Relaxed structures from a DFT study of Sc on B's site at the coherent twin boundary on (111) in BP (F-43m); a rotation twin

They can include metastable forms, forms that only their symmetry keeps from distorting, and reference structures, such as a clean host or a free molecule. Many lattices were held, and may come from another functional. Learned potentials proposed many of the starting structures, and made any amorphous part.

A periodic cell with the fault and a point defect at one site (167 B, 168 P and 1 Sc atoms), relaxed in r2SCAN:
336
Lattice="9.6139 -5.5506 0 0 11.1011 0 0 0 36.678" pbc="T T T"
P 4.806 -2.774 1.937
P 8.012 -2.776 1.937
P -0.001 0 1.939
P 3.204 0.001 1.939
P 6.409 0 1.939
P 1.602 2.775 1.939
P 4.806 2.775 1.939
P 8.01 2.775 1.937
P 0 5.55 1.937
P 6.408 5.55 1.937
P 3.204 5.551 1.939
P 1.602 8.327 1.937
B 6.409 -3.7 2.587
B 1.602 -0.924 2.593
B 4.806 -0.924 2.593
B 8.013 -0.926 2.592
B 0.001 1.85 2.593
B 3.204 1.85 2.595
B 6.408 1.85 2.593
B 1.603 4.625 2.593
B 4.806 4.625 2.593
B 8.01 4.625 2.592
B 0 7.401 2.587
B 3.204 7.403 2.592
P 6.409 -3.7 4.545
P -0.001 7.401 4.545
P 1.601 -0.924 4.556
P 4.807 -0.924 4.556
P 8.013 -0.926 4.553
P 0 1.85 4.556
P 6.408 1.85 4.556
P 3.204 1.851 4.558
P 1.603 4.626 4.556
P 4.805 4.626 4.556
P 8.009 4.624 4.553
P 3.204 7.404 4.554
B 6.41 -1.853 5.202
B 3.204 -1.846 5.211
B 1.603 0.926 5.214
B 4.806 0.926 5.214
B 8.015 0.926 5.202
B 0.003 3.699 5.211
B 3.204 3.7 5.214
B 6.406 3.699 5.211
B 9.612 3.697 5.202
B 1.6 6.479 5.202
B 4.809 6.479 5.202
B 8.008 6.476 5.202
P 6.413 -1.855 7.16
P 3.204 -1.848 7.175
P 1.598 0.923 7.179
P 4.811 0.923 7.179
P 8.017 0.924 7.159
P 0.002 3.699 7.175
P 3.204 3.705 7.179
P 6.406 3.699 7.175
P 9.609 3.695 7.16
P 1.6 6.482 7.16
P 4.809 6.482 7.16
P 8.005 6.474 7.159
B 4.809 -2.772 7.823
B 8.013 -2.78 7.823
B 3.204 0.005 7.838
B 6.426 -0.01 7.808
B 1.606 2.773 7.838
B 4.803 2.773 7.838
B 8.009 2.771 7.823
B 9.596 5.541 7.808
B 0.004 5.551 7.823
B 3.204 5.571 7.808
B 6.405 5.551 7.823
B 1.599 8.329 7.823
P 4.813 -2.773 9.809
P 8.01 -2.782 9.809
P 3.205 -0.017 9.839
P 6.44 -0.018 9.781
P 1.588 2.784 9.839
P 4.821 2.784 9.839
P 8.012 2.769 9.809
P 9.583 5.533 9.781
P 0.005 5.554 9.809
P 3.205 5.586 9.781
P 6.405 5.555 9.809
P 1.596 8.328 9.809
B 6.417 -1.86 10.473
B 9.602 -1.844 10.482
B 1.535 0.886 10.464
B 4.874 0.886 10.464
B 8.023 0.923 10.473
B 6.42 3.707 10.482
B 9.606 3.691 10.473
B 3.204 3.778 10.464
B 1.598 6.487 10.473
B 4.811 6.487 10.473
B 8 6.473 10.474
B 3.204 9.237 10.482
Sc 3.205 1.85 12.225
P 6.448 -1.903 12.44
P 9.608 -1.847 12.44
P 1.218 0.703 12.404
P 5.191 0.703 12.404
P 8.077 0.917 12.44
P 9.575 3.647 12.44
P 6.416 3.704 12.439
P 3.205 4.143 12.404
P 1.576 6.535 12.44
P 4.834 6.535 12.44
P 7.947 6.468 12.44
P 3.205 9.243 12.439
B 6.41 -3.701 13.094
B 9.492 -3.694 13.109
B 4.862 -1.035 13.109
B 8.016 -0.928 13.094
B 6.532 1.857 13.109
B 8.009 4.623 13.094
B 1.535 4.728 13.109
B 4.875 4.728 13.109
B 0 7.4 13.094
B 3.205 7.404 13.094
B 1.548 10.066 13.109
P 3.206 1.85 14.939
P 6.41 -3.701 15.058
P 9.604 -3.699 15.06
P 4.812 -0.936 15.06
P 8.015 -0.927 15.058
P 6.421 1.851 15.06
P 1.596 4.634 15.06
P 4.815 4.634 15.06
P 8.01 4.623 15.058
P 0.001 7.4 15.058
P 3.206 7.404 15.058
P 1.599 10.165 15.06
B 8.009 -2.775 15.716
B 3.205 0.014 15.675
B 6.414 -0.002 15.706
B 9.612 0.003 15.716
B 1.616 2.767 15.675
B 4.795 2.768 15.675
B 8.016 2.775 15.716
B 9.611 5.548 15.706
B 3.206 5.554 15.706
B 6.413 5.553 15.716
B 1.602 8.321 15.716
B 4.81 8.322 15.716
P 3.206 0 17.645
P 1.604 2.775 17.645
P 4.808 2.775 17.645
P 8.012 -2.775 17.674
P 0.002 -0.001 17.668
P 6.41 0 17.668
P 8.014 2.776 17.674
P 3.206 5.55 17.668
P -0.001 5.55 17.674
P 6.413 5.55 17.674
P 1.604 8.323 17.674
P 4.808 8.323 17.674
B 8.014 -4.626 18.325
B 6.41 -1.85 18.325
B 3.206 -1.847 18.32
B 1.607 0.926 18.309
B 4.805 0.926 18.309
B 8.012 0.925 18.325
B 0.004 3.698 18.32
B 3.206 3.696 18.309
B 6.407 3.698 18.32
B 1.604 6.474 18.325
B 4.808 6.474 18.325
B 0.002 9.251 18.325
P 8.014 -4.626 20.285
P 3.206 -1.849 20.281
P 6.41 -1.85 20.285
P 1.606 0.925 20.275
P 4.807 0.926 20.275
P 8.012 0.924 20.285
P 0.003 3.699 20.281
P 3.206 3.698 20.275
P 6.41 3.699 20.281
P 1.604 6.474 20.285
P 4.808 6.474 20.285
P 0.002 9.251 20.285
B 6.411 -3.701 20.937
B 1.605 -0.924 20.935
B 4.808 -0.924 20.935
B 8.014 -0.926 20.937
B 0.004 1.849 20.935
B 3.206 1.85 20.932
B 6.408 1.849 20.935
B 1.605 4.623 20.935
B 4.807 4.623 20.935
B 8.012 4.624 20.937
B 0.001 7.4 20.937
B 3.206 7.401 20.937
P 6.411 -3.701 22.898
P 1.604 -0.925 22.897
P 4.808 -0.925 22.897
P 8.013 -0.926 22.898
P 0.003 1.849 22.897
P 3.206 1.85 22.895
P 6.409 1.849 22.897
P 1.605 4.624 22.897
P 4.808 4.624 22.897
P 8.013 4.625 22.898
P 0.001 7.4 22.898
P 3.206 7.401 22.898
B 4.808 -2.775 23.551
B 8.014 -2.776 23.551
B 0.001 -0.001 23.551
B 3.206 0 23.551
B 6.411 -0.001 23.551
B 1.604 2.774 23.551
B 4.808 2.774 23.551
B 8.012 2.774 23.551
B 0.002 5.55 23.551
B 3.206 5.55 23.551
B 6.41 5.55 23.551
B 1.604 8.326 23.551
P 4.808 -2.776 25.511
P 8.013 -2.776 25.511
P 0.001 -0.001 25.512
P 3.206 0 25.512
P 6.411 -0.001 25.512
P 1.604 2.775 25.511
P 4.808 2.775 25.512
P 8.013 2.775 25.511
P 0.002 5.55 25.511
P 6.41 5.55 25.511
P 3.206 5.55 25.512
P 1.604 8.326 25.511
B 8.013 -4.626 26.167
B 3.206 -1.85 26.167
B 6.411 -1.851 26.167
B 1.604 0.925 26.167
B 4.808 0.925 26.167
B 8.013 0.924 26.167
B 0.002 3.7 26.167
B 3.206 3.7 26.167
B 6.41 3.7 26.167
B 1.604 6.475 26.167
B 4.808 6.475 26.167
B 0.001 9.25 26.167
P 8.013 -4.626 28.152
P 3.206 -1.85 28.152
P 6.41 -1.851 28.152
P 1.603 0.925 28.152
P 4.808 0.925 28.152
P 8.013 0.925 28.152
P 0.001 3.7 28.152
P 3.206 3.7 28.152
P 6.41 3.7 28.152
P 1.603 6.475 28.152
P 4.808 6.475 28.152
P 0.001 9.251 28.152
B 4.808 -2.775 28.811
B 8.013 -2.776 28.811
B 0.001 0 28.811
B 3.206 0 28.811
B 6.41 0 28.811
B 1.603 2.775 28.811
B 4.808 2.775 28.811
B 8.013 2.775 28.811
B 0.001 5.55 28.811
B 3.206 5.55 28.811
B 6.41 5.55 28.811
B 1.603 8.326 28.811
P 4.808 -2.775 30.769
P 8.012 -2.775 30.769
P 0.001 0 30.77
P 3.205 0 30.77
P 6.41 0 30.77
P 1.603 2.775 30.77
P 4.808 2.775 30.77
P 8.012 2.775 30.769
P 0.001 5.55 30.769
P 3.205 5.55 30.769
P 6.41 5.55 30.769
P 1.603 8.326 30.769
B 6.41 -3.7 31.423
B 1.603 -0.925 31.423
B 4.808 -0.925 31.423
B 8.012 -0.925 31.423
B 0.001 1.85 31.423
B 3.205 1.85 31.424
B 6.41 1.85 31.423
B 1.603 4.626 31.423
B 4.807 4.626 31.423
B 8.012 4.625 31.423
B 0.001 7.401 31.423
B 3.205 7.401 31.423
P 6.409 -3.7 33.385
P 1.602 -0.925 33.385
P 4.807 -0.925 33.385
P 8.012 -0.925 33.384
P 0 1.85 33.385
P 3.205 1.85 33.385
P 6.409 1.85 33.385
P 1.603 4.626 33.385
P 4.807 4.625 33.385
P 8.011 4.625 33.384
P 0 7.401 33.385
P 3.205 7.401 33.384
B 8.012 -4.626 34.039
B 6.41 -1.85 34.039
B 3.205 -1.85 34.038
B 1.602 0.925 34.039
B 4.807 0.925 34.039
B 8.012 0.925 34.039
B 0 3.7 34.038
B 3.205 3.701 34.039
B 6.409 3.7 34.038
B 1.603 6.476 34.039
B 4.807 6.476 34.039
B 0 9.251 34.039
P 8.011 -4.626 36
P 6.409 -1.85 36
P 3.204 -1.85 36
P 1.602 0.925 36.001
P 4.807 0.925 36.001
P 8.012 0.925 36
P 0 3.7 36
P 3.204 3.7 36.001
P 6.409 3.7 36
P 1.602 6.476 36
P 4.806 6.476 36
P 0 9.251 36
B 4.806 -2.775 36.653
B 8.012 -2.776 36.653
B 0 0 36.655
B 3.204 0 36.655
B 6.409 0 36.655
B 1.602 2.775 36.655
B 4.806 2.775 36.655
B 8.011 2.775 36.653
B 0 5.55 36.653
B 6.408 5.55 36.653
B 3.204 5.551 36.655
B 1.603 8.327 36.654

A periodic cell with the fault and a point defect at one site (167 B, 168 P and 1 Sc atoms), relaxed in r2SCAN:
336
Lattice="9.6139 -5.5506 0 0 11.1011 0 0 0 36.678" pbc="T T T"
P 4.819 -2.772 1.922
P 8.024 -2.771 1.921
P 0.011 0.004 1.924
P 3.216 0.004 1.924
P 6.42 0.004 1.924
P 1.613 2.78 1.924
P 4.818 2.779 1.924
P 8.022 2.78 1.921
P 0.011 5.556 1.922
P 3.216 5.555 1.924
P 6.421 5.554 1.922
P 1.614 8.331 1.921
B 6.424 -3.697 2.57
B 1.614 -0.92 2.576
B 4.819 -0.921 2.575
B 8.024 -0.92 2.573
B 0.012 1.855 2.576
B 3.216 1.855 2.576
B 6.421 1.855 2.575
B 1.614 4.631 2.575
B 4.819 4.63 2.575
B 8.024 4.63 2.576
B 0.012 7.409 2.57
B 3.217 7.406 2.574
P 6.429 -3.695 4.525
P 1.617 -0.917 4.536
P 4.822 -0.919 4.534
P 8.028 -0.917 4.532
P 0.015 1.857 4.536
P 3.219 1.858 4.535
P 6.425 1.858 4.535
P 1.616 4.634 4.534
P 4.823 4.634 4.534
P 8.027 4.633 4.536
P 0.016 7.413 4.525
P 3.221 7.409 4.532
B 8.028 -4.618 5.189
B 3.22 -1.843 5.187
B 6.427 -1.848 5.178
B 1.618 0.933 5.189
B 4.823 0.932 5.186
B 8.034 0.937 5.178
B 0.015 3.709 5.187
B 3.22 3.709 5.186
B 6.426 3.709 5.188
B 1.614 6.489 5.178
B 4.829 6.488 5.178
B 0.016 9.26 5.189
P 3.222 -1.841 7.146
P 6.434 -1.849 7.132
P 1.621 0.935 7.148
P 4.831 0.93 7.143
P 8.043 0.937 7.132
P 0.018 3.71 7.146
P 3.221 3.718 7.143
P 6.429 3.711 7.147
P 1.616 6.496 7.132
P 4.833 6.496 7.132
P 8.033 -4.618 7.151
P 0.017 9.265 7.151
B 4.829 -2.76 7.799
B 8.032 -2.77 7.804
B 0.02 0.012 7.813
B 3.222 0.006 7.799
B 6.455 -0.004 7.761
B 1.617 2.787 7.799
B 4.827 2.787 7.793
B 8.031 2.785 7.803
B 0.025 5.561 7.799
B 3.225 5.592 7.761
B 6.428 5.562 7.803
B 1.617 8.34 7.804
P 6.465 -0.011 9.721
P 3.222 5.604 9.722
P 4.829 -2.762 9.788
P 8.032 -2.773 9.793
P 0.035 0.021 9.804
P 3.221 0.005 9.782
P 1.614 2.787 9.782
P 4.823 2.784 9.777
P 8.034 2.788 9.792
P 0.022 5.564 9.788
P 6.431 5.564 9.792
P 1.614 8.343 9.793
B 4.868 0.894 10.339
B 3.208 3.769 10.339
B 6.434 -1.849 10.448
B 8.035 0.935 10.443
B 6.421 3.707 10.439
B 1.615 6.497 10.448
B 4.827 6.492 10.443
B 8.038 -4.62 10.462
B 3.222 -1.843 10.454
B 1.64 0.947 10.486
B 0.014 3.712 10.454
B 0.017 9.272 10.462
P 5.089 0.654 12.218
P 3.109 4.082 12.218
P 8.043 -4.631 12.429
P 3.207 -1.852 12.421
P 6.451 -1.902 12.425
P 9.612 -1.846 12.421
P 8.06 0.933 12.415
P 6.404 3.698 12.396
P 1.577 6.54 12.425
P 4.837 6.515 12.415
P 0.01 9.282 12.429
P 1.708 0.987 12.467
B 6.461 1.808 13.043
B 4.795 4.693 13.044
B 6.453 -3.718 13.077
B 4.851 -1.036 13.081
B 1.62 -0.889 13.085
B 8.017 -0.924 13.079
B 0.04 1.849 13.086
B 8.012 4.627 13.082
B 1.527 4.721 13.082
B 0.005 7.449 13.077
B 3.207 7.407 13.079
Sc 3.92 2.264 13.387
P 7.998 -0.939 15.048
P 6.381 1.817 15.048
P 9.592 1.847 15.047
P 4.763 4.62 15.049
P 7.994 4.617 15.046
P 3.185 7.398 15.048
P 6.394 7.386 15.047
P 9.589 -3.706 15.057
P 4.794 -0.945 15.055
P 1.577 4.626 15.056
P 1.584 10.16 15.057
P 3.082 1.781 15.489
B 7.988 -2.789 15.714
B 6.39 -0.025 15.712
B 9.588 -0.004 15.713
B 7.983 2.771 15.703
B 3.173 5.549 15.711
B 6.39 5.53 15.703
B 9.596 5.542 15.711
B 1.577 8.315 15.714
B 4.789 8.309 15.713
B 3.178 -0.099 15.808
B 1.502 2.804 15.808
B 4.776 2.759 15.786
P 7.985 -2.784 17.683
P 3.182 -0.066 17.742
P 6.387 -0.015 17.68
P 9.586 -0.008 17.684
P 1.533 2.791 17.742
P 4.799 2.772 17.718
P 7.984 2.765 17.676
P 3.179 5.541 17.679
P 6.385 5.534 17.676
P 9.59 5.538 17.677
P 1.58 8.31 17.683
P 4.784 8.309 17.684
B 6.384 -1.864 18.335
B 1.573 0.91 18.346
B 4.786 0.903 18.345
B 7.986 0.916 18.333
B 3.174 3.695 18.345
B 9.59 3.687 18.329
B 1.576 6.463 18.335
B 4.785 6.46 18.332
B 7.987 6.464 18.329
B 9.562 -1.845 18.379
B 6.395 3.694 18.356
B 3.182 9.206 18.379
P 6.386 -1.861 20.299
P 9.577 -1.853 20.323
P 1.578 0.912 20.304
P 4.788 0.912 20.304
P 7.989 0.915 20.298
P 3.183 3.692 20.304
P 6.395 3.693 20.31
P 9.592 3.688 20.295
P 1.581 6.463 20.299
P 4.786 6.462 20.298
P 7.989 6.464 20.295
P 3.183 9.221 20.322
B 9.592 1.839 20.949
B 6.388 7.389 20.949
B 9.589 -3.711 20.955
B 4.785 -0.94 20.957
B 7.981 -0.931 20.965
B 3.183 1.839 20.951
B 6.39 1.84 20.955
B 1.578 4.615 20.957
B 4.788 4.615 20.955
B 7.995 4.616 20.956
B 3.184 7.378 20.965
B 1.58 10.16 20.955
P 9.594 -3.711 22.914
P 4.79 -0.936 22.915
P 7.988 -0.932 22.92
P 3.187 1.84 22.911
P 6.392 1.84 22.914
P 9.596 1.84 22.911
P 1.584 4.616 22.915
P 4.79 4.616 22.914
P 7.997 4.617 22.914
P 3.187 7.384 22.919
P 6.392 7.39 22.911
P 1.583 10.165 22.914
B 7.993 -2.785 23.565
B 3.187 -0.01 23.564
B 6.39 -0.008 23.571
B 9.596 -0.009 23.565
B 1.585 2.765 23.564
B 4.79 2.766 23.564
B 7.995 2.766 23.564
B 3.188 5.538 23.571
B 6.393 5.541 23.564
B 9.597 5.541 23.568
B 1.585 8.314 23.565
B 4.79 8.314 23.565
P 7.998 -2.784 25.523
P 3.192 -0.008 25.522
P 6.395 -0.007 25.526
P 9.601 -0.008 25.523
P 1.589 2.767 25.522
P 4.794 2.767 25.523
P 7.999 2.767 25.523
P 3.192 5.54 25.526
P 6.397 5.543 25.522
P 9.601 5.542 25.524
P 1.589 8.317 25.523
P 4.795 8.317 25.523
B 6.397 -1.858 26.177
B 9.601 -1.858 26.175
B 1.59 0.917 26.176
B 4.794 0.918 26.177
B 7.999 0.917 26.176
B 3.192 3.691 26.177
B 6.397 3.692 26.175
B 9.602 3.692 26.176
B 1.59 6.467 26.177
B 4.795 6.467 26.177
B 7.999 6.468 26.176
B 3.193 9.243 26.175
P 6.402 -1.856 28.158
P 9.607 -1.856 28.158
P 1.595 0.919 28.158
P 4.799 0.92 28.159
P 8.004 0.92 28.158
P 3.197 3.694 28.159
P 6.402 3.694 28.158
P 9.607 3.694 28.158
P 1.595 6.47 28.158
P 4.8 6.47 28.158
P 8.004 6.47 28.158
P 3.198 9.245 28.158
B 8.005 -2.781 28.815
B 3.198 -0.006 28.815
B 6.403 -0.005 28.815
B 9.607 -0.005 28.815
B 1.596 2.77 28.815
B 4.801 2.77 28.815
B 8.005 2.77 28.815
B 3.198 5.545 28.815
B 6.403 5.545 28.815
B 9.608 5.545 28.815
B 1.596 8.32 28.815
B 4.801 8.32 28.815
P 8.009 -2.778 30.771
P 3.202 -0.004 30.771
P 6.407 -0.003 30.771
P 9.611 -0.003 30.771
P 1.6 2.772 30.771
P 4.804 2.772 30.771
P 8.009 2.772 30.771
P 3.202 5.547 30.771
P 6.407 5.547 30.771
P 9.611 5.547 30.771
P 1.6 8.322 30.771
P 4.805 8.322 30.771
B 9.612 -3.703 31.422
B 4.805 -0.928 31.422
B 8.01 -0.928 31.422
B 3.203 1.847 31.422
B 6.408 1.847 31.422
B 9.612 1.847 31.422
B 1.601 4.623 31.422
B 4.805 4.622 31.422
B 8.01 4.623 31.422
B 3.203 7.398 31.422
B 6.408 7.398 31.422
B 1.601 10.173 31.422
P 6.411 -3.702 33.381
P 1.605 -0.926 33.381
P 4.809 -0.926 33.38
P 8.014 -0.926 33.381
P 0.002 1.849 33.381
P 3.207 1.849 33.381
P 6.411 1.849 33.38
P 1.604 4.625 33.381
P 4.809 4.624 33.38
P 8.013 4.624 33.381
P 0.002 7.4 33.381
P 3.207 7.4 33.381
B 8.015 -4.626 34.032
B 3.208 -1.851 34.032
B 6.412 -1.851 34.032
B 1.605 0.924 34.032
B 4.81 0.924 34.032
B 8.014 0.925 34.032
B 0.003 3.7 34.032
B 3.207 3.7 34.032
B 6.412 3.7 34.031
B 1.605 6.475 34.032
B 4.81 6.475 34.032
B 0.003 9.251 34.032
P 8.018 -4.624 35.991
P 3.212 -1.849 35.99
P 6.416 -1.849 35.991
P 1.609 0.926 35.991
P 4.814 0.926 35.991
P 8.018 0.927 35.991
P 0.007 3.702 35.99
P 3.211 3.702 35.991
P 6.415 3.701 35.99
P 1.609 6.477 35.991
P 4.813 6.477 35.991
P 0.007 9.253 35.991
B 4.815 -2.774 36.642
B 8.02 -2.773 36.641
B 0.008 0.002 36.643
B 3.212 0.002 36.643
B 6.417 0.002 36.643
B 1.61 2.777 36.643
B 4.814 2.777 36.643
B 8.018 2.778 36.641
B 0.008 5.553 36.642
B 3.212 5.552 36.643
B 6.417 5.551 36.641
B 1.61 8.329 36.641

A periodic cell with the fault and a point defect at one site (167 B, 168 P and 1 Sc atoms), relaxed in r2SCAN:
336
Lattice="9.6139 -5.5506 0 0 11.1011 0 0 0 36.678" pbc="T T T"
P 9.603 -5.545 1.922
P 4.795 -2.768 1.92
P 8.001 -2.769 1.92
P 3.194 0.006 1.923
P 6.398 0.006 1.923
P 9.602 0.005 1.92
P 1.592 2.781 1.922
P 4.796 2.781 1.923
P 7.999 2.781 1.92
P 3.193 5.556 1.922
P 6.398 5.557 1.921
P 1.59 8.331 1.921
B 6.397 -3.692 2.568
B 9.602 -3.694 2.574
B 4.795 -0.919 2.575
B 8 -0.919 2.574
B 3.193 1.856 2.574
B 6.397 1.856 2.574
B 9.599 1.855 2.568
B 1.59 4.631 2.574
B 4.796 4.632 2.574
B 7.999 4.632 2.572
B 3.192 7.407 2.572
B 1.59 10.181 2.574
P 6.393 -3.689 4.524
P 9.597 -3.693 4.533
P 4.791 -0.918 4.535
P 7.995 -0.918 4.534
P 3.189 1.857 4.534
P 6.393 1.857 4.534
P 9.593 1.856 4.524
P 1.585 4.633 4.533
P 4.792 4.634 4.533
P 7.994 4.633 4.53
P 3.188 7.409 4.53
P 1.586 10.181 4.533
B 6.393 -1.841 5.187
B 9.596 -1.842 5.186
B 1.585 0.931 5.184
B 4.79 0.932 5.187
B 7.994 0.932 5.187
B 3.188 3.708 5.184
B 6.393 3.708 5.185
B 9.595 3.701 5.176
B 1.579 6.487 5.176
B 4.795 6.488 5.176
B 7.988 6.486 5.176
B 3.188 9.257 5.186
P 6.391 -1.838 7.149
P 9.593 -1.841 7.146
P 1.577 0.928 7.142
P 4.787 0.933 7.146
P 7.989 0.931 7.15
P 3.187 3.716 7.142
P 6.391 3.708 7.145
P 9.588 3.699 7.13
P 1.575 6.494 7.131
P 4.792 6.494 7.13
P 7.979 6.486 7.131
P 3.186 9.259 7.145
B 4.791 -2.763 7.802
B 7.991 -2.768 7.802
B 3.186 0.005 7.797
B 6.388 0.009 7.811
B 9.594 0.009 7.802
B 1.581 2.785 7.792
B 4.791 2.785 7.797
B 7.99 2.779 7.802
B 9.567 5.544 7.76
B 3.184 5.59 7.76
B 6.384 5.559 7.797
B 1.58 8.339 7.797
P 9.557 5.537 9.72
P 3.185 5.602 9.72
P 4.794 -2.761 9.791
P 7.988 -2.765 9.791
P 3.188 0.002 9.781
P 6.373 0.018 9.803
P 9.591 0.011 9.791
P 1.585 2.782 9.776
P 4.794 2.784 9.781
P 7.99 2.775 9.792
P 6.386 5.561 9.787
P 1.579 8.336 9.787
B 1.54 0.891 10.338
B 3.2 3.767 10.338
B 9.601 -1.846 10.438
B 9.588 3.699 10.447
B 1.581 6.489 10.442
B 4.792 6.494 10.447
B 7.987 6.483 10.442
B 6.391 -1.832 10.461
B 4.768 0.944 10.484
B 7.984 0.927 10.461
B 6.394 3.709 10.453
B 3.186 9.255 10.453
P 1.319 0.65 12.216
P 3.299 4.078 12.217
P 6.398 -1.822 12.427
P 7.979 0.916 12.427
P 9.571 3.645 12.424
P 0.004 3.695 12.395
P 6.41 3.701 12.42
P 1.571 6.512 12.414
P 4.831 6.536 12.424
P 7.962 6.48 12.414
P 3.202 9.246 12.42
P 4.7 0.984 12.466
B 9.561 -3.745 13.043
B 1.613 4.69 13.042
B 6.403 -3.655 13.076
B 4.788 -0.892 13.085
B 8.01 -0.927 13.082
B 6.368 1.846 13.085
B 9.569 1.829 13.076
B 8.004 4.623 13.078
B 4.881 4.718 13.08
B 3.2 7.404 13.078
B 1.557 10.062 13.08
Sc 2.488 2.261 13.386
P 6.43 -3.707 15.046
P 8.028 -0.937 15.045
P 0.027 1.815 15.048
P 1.645 4.617 15.048
P 8.024 4.609 15.047
P 0.015 7.383 15.046
P 3.224 7.395 15.047
P 4.825 -0.944 15.057
P 6.433 1.842 15.057
P 4.831 4.623 15.054
P 1.615 10.153 15.054
P 3.325 1.779 15.488
B 4.831 -2.789 15.713
B 8.039 -2.782 15.702
B 6.426 -0.011 15.71
B 8.034 2.759 15.713
B 0.019 5.528 15.702
B 3.236 5.547 15.711
B 6.433 5.543 15.712
B 1.619 8.306 15.712
B 0.018 11.074 15.711
B 3.231 -0.102 15.807
B 1.632 2.757 15.786
B 4.906 2.801 15.807
P 8.039 -2.788 17.675
P 3.227 -0.067 17.741
P 6.433 -0.014 17.676
P 1.61 2.77 17.718
P 4.876 2.789 17.741
P 8.038 2.764 17.683
P 0.025 5.532 17.675
P 3.229 5.539 17.679
P 6.437 5.54 17.683
P 1.625 8.307 17.683
P 4.829 8.308 17.683
P 0.022 11.085 17.679
B 8.037 -4.636 18.332
B 6.433 -1.865 18.329
B 1.623 0.902 18.344
B 4.835 0.908 18.346
B 8.036 0.911 18.329
B 3.235 3.694 18.344
B 1.624 6.459 18.332
B 4.833 6.461 18.335
B 0.025 9.235 18.335
B 0.014 3.692 18.355
B 6.461 3.703 18.378
B 3.228 9.204 18.378
P 8.036 -4.636 20.297
P 6.433 -1.863 20.294
P 1.623 0.911 20.303
P 4.833 0.911 20.303
P 8.035 0.913 20.294
P 0.016 3.692 20.309
P 3.228 3.691 20.304
P 6.448 3.698 20.322
P 1.624 6.461 20.297
P 4.83 6.462 20.299
P 0.024 9.239 20.299
P 3.227 9.22 20.322
B 6.432 -3.712 20.949
B 0.022 7.389 20.949
B 4.83 -0.941 20.954
B 8.03 -0.934 20.955
B 0.021 1.84 20.954
B 3.227 1.838 20.95
B 6.436 1.84 20.954
B 1.623 4.614 20.954
B 4.833 4.615 20.956
B 8.043 4.62 20.965
B 3.226 7.378 20.965
B 1.625 10.16 20.956
P 6.429 -3.709 22.91
P 1.622 -0.935 22.915
P 4.828 -0.936 22.913
P 8.029 -0.933 22.914
P 0.019 1.841 22.914
P 3.225 1.841 22.911
P 6.431 1.84 22.913
P 1.622 4.617 22.914
P 4.827 4.617 22.915
P 8.037 4.62 22.919
P 0.02 7.391 22.91
P 3.224 7.385 22.919
B 4.826 -2.786 23.565
B 8.03 -2.783 23.564
B 0.022 -0.007 23.57
B 3.225 -0.009 23.563
B 6.428 -0.008 23.567
B 1.622 2.767 23.564
B 4.827 2.766 23.563
B 8.032 2.768 23.565
B 0.018 5.542 23.564
B 3.224 5.539 23.57
B 6.43 5.543 23.565
B 1.621 8.315 23.565
P 4.823 -2.782 25.522
P 8.027 -2.781 25.522
P 0.017 -0.005 25.525
P 3.221 -0.006 25.522
P 6.425 -0.006 25.523
P 1.618 2.769 25.522
P 4.823 2.769 25.522
P 8.028 2.769 25.522
P 0.015 5.545 25.522
P 3.22 5.543 25.525
P 6.425 5.545 25.523
P 1.618 8.319 25.523
B 8.027 -4.63 26.176
B 3.22 -1.856 26.175
B 6.424 -1.856 26.176
B 1.618 0.92 26.176
B 4.822 0.92 26.176
B 8.027 0.92 26.176
B 0.015 3.695 26.175
B 3.22 3.694 26.176
B 6.425 3.695 26.175
B 1.617 6.47 26.176
B 4.822 6.47 26.176
B 0.015 9.246 26.176
P 8.022 -4.628 28.158
P 3.215 -1.853 28.157
P 6.42 -1.853 28.157
P 1.613 0.923 28.158
P 4.817 0.922 28.157
P 8.022 0.922 28.157
P 0.01 3.698 28.157
P 3.215 3.697 28.158
P 6.42 3.698 28.157
P 1.612 6.473 28.158
P 4.817 6.473 28.158
P 0.011 9.248 28.158
B 4.817 -2.777 28.814
B 8.021 -2.777 28.814
B 0.01 -0.002 28.814
B 3.215 -0.002 28.814
B 6.419 -0.002 28.814
B 1.612 2.773 28.814
B 4.817 2.773 28.814
B 8.021 2.773 28.814
B 0.01 5.548 28.814
B 3.214 5.548 28.814
B 6.419 5.548 28.814
B 1.612 8.324 28.814
P 4.812 -2.776 30.77
P 8.017 -2.776 30.77
P 0.005 0 30.77
P 3.21 0 30.77
P 6.415 0 30.77
P 1.608 2.775 30.77
P 4.812 2.775 30.77
P 8.017 2.775 30.77
P 0.005 5.55 30.77
P 3.21 5.55 30.77
P 6.414 5.55 30.77
P 1.608 8.325 30.77
B 6.414 -3.7 31.421
B 1.607 -0.925 31.421
B 4.811 -0.925 31.421
B 8.016 -0.925 31.421
B 0.004 1.85 31.421
B 3.209 1.85 31.421
B 6.414 1.85 31.421
B 1.607 4.626 31.421
B 4.811 4.625 31.421
B 8.016 4.626 31.421
B 0.004 7.401 31.421
B 3.209 7.401 31.421
P 6.409 -3.698 33.38
P 1.602 -0.923 33.379
P 4.807 -0.923 33.38
P 8.011 -0.923 33.379
P 0 1.852 33.379
P 3.205 1.852 33.38
P 6.409 1.852 33.379
P 1.602 4.627 33.379
P 4.807 4.627 33.379
P 8.011 4.627 33.38
P 0 7.403 33.38
P 3.204 7.403 33.38
B 8.011 -4.623 34.031
B 3.203 -1.848 34.031
B 6.408 -1.848 34.031
B 1.601 0.927 34.031
B 4.806 0.927 34.031
B 8.01 0.927 34.031
B -0.001 3.703 34.03
B 3.204 3.703 34.031
B 6.408 3.703 34.031
B 9.613 3.703 34.031
B 1.601 6.478 34.031
B 4.806 6.478 34.031
P 8.006 -4.621 35.989
P 3.199 -1.846 35.989
P 6.404 -1.846 35.989
P 9.609 -1.846 35.989
P 1.597 0.929 35.99
P 4.801 0.929 35.99
P 8.006 0.929 35.989
P 3.199 3.704 35.99
P 6.403 3.705 35.989
P 9.608 3.705 35.989
P 1.597 6.479 35.99
P 4.801 6.48 35.989
B 9.607 -5.546 36.641
B 4.8 -2.77 36.64
B 8.006 -2.77 36.64
B 3.198 0.004 36.641
B 6.403 0.004 36.642
B 9.607 0.004 36.64
B 1.596 2.78 36.641
B 4.8 2.779 36.641
B 8.004 2.78 36.64
B 3.198 5.555 36.641
B 6.402 5.555 36.64
B 1.595 8.33 36.64
